Simulation summary

- TiTaNbIr (space group F-43m), -1.5% biaxial strain in the (001) plane, other dimensions held: LDA density of states within about 0.2 eV of the Fermi level 0.714 states/eV per atom, mean Fermi velocity 3.809 10⁵ m/s
- Na₂TeF₆ (space group P3̄1m, #162): r²SCAN (remark: doubtful) hole mass (harmonic mean over directions) 2.648 m_e